HSE06 run on U2Ni2In (P4/mbm) finished: total magnetic moment per atom = 0.87 μ_B/atom
PBEsol run on CuSiF6 (R-3) finished: total magnetic moment per atom = 0.12 μ_B/atom